First-principles data

Within r2SCAN, La3Pb5 (Cmcm, no. 63) is found to have an average volume per atom of 31 Å³ per atom.

Within HSE06, LiTlBeF4 (P63, no. 173) is found to have an average volume per atom of 15 Å³ per atom.